{"compound": "ordered In2Te1.5S1.5", "space_group": "No. 1", "method": "DFT (PBE)", "remark": "doubtful: it includes the strain energy of another functional's geometry", "energy of mixing from In2S3 and In2Te3 in the Imm2 structure [meV/atom]": 14.29}